Simulation summary

| compound | space group | method | result |
|---|---|---|---|
| YCu₉Ga₂ | I4₁/amd | r²SCAN | electrons per atom (filled shells, Ga 4p) 2.9; band centre from the Fermi level (filled shells, Ga 4p) -3.75 eV |
| BaHfSe₃ | P1̄ | r2SCAN+rVV10 | bulk over shear modulus 2.64; longitudinal sound speed 3.01 km/s; transverse sound speed 1.51 km/s; mean sound speed 1.69 km/s; Debye temperature 165 K; minimum lattice thermal conductivity 0.36 W/(m K) |
| SrInSn2 | P4/mmm | r²SCAN | quadrupole coupling size (In) 60.8 MHz; highest NQR line (In) 10.1 MHz; field gradient Vzz (Sn) -5.57 ×10²¹ V/m²; field gradient's asymmetry (Sn) 0.00 |
| Ba₄SrSn₅O₁₅ | R3̄m | r²SCAN | gap slope with pressure 81.7 meV/GPa; theoretical gap slope with log volume -13.1 eV; hydrostatic bulk modulus 160 GPa |